Ti3Ni3GeSi2, (10-10) film, about 10 Å thick (on the ordered crystal's own axes), with Pb for the outermost Si / PBEsol / average DOS within approximately ±0.2 eV of the Fermi level: 0.840 states/eV per atom